First-principles data

Crystal & Symmetry & Case & Method & Calculated E$_{g}$ [eV] \\
\hline
AgNiPdSn & P4/nmm, no. 129 & m/n superlattice, m = 1, n = 1 & DFT (PBEsol) & 0.00 \\